Computed values

Compound & Space group & Functional & Remark & κe (Wiedemann–Franz, 300 K) [W/(m·K)] & Average sound velocity vm [km s⁻¹] & Maximum speed of sound in any direction [km s⁻¹] & Speed of the slowest acoustic mode in its slowest direction [km s⁻¹] & Polycrystalline specific acoustic impedance ρv_L [MRayl] & Cahill minimum thermal conductivity κ_min at 300 K [W/(m·K)] \\
\hline
tetragonal Ti3Si2 & P4/mbm, #127 & r2SCAN & metallic, and in good metals electrons carry most of the heat & 23.00 & 5.55 & 8.77 & 4.18 & 36.4 & 1.28 \\